r²SCAN+rVV10 gives SiHCl3 adsorbed on bare TiN(100) (coverage 0.86 per nm², intact) (remark: at best metastable, as a reacted form is lower in r2SCAN+rVV10) a shortest bond from adsorbate Cl to surface Ti of 2.58 Å, a shortest bond from adsorbate H to surface Ti of 2.16 Å, a shortest bond from adsorbate Si to surface N of 1.72 Å, a largest change in Si-Cl bond length on adsorption of 0.237 Å and a largest change in Si-H bond length on adsorption of 0.073 Å.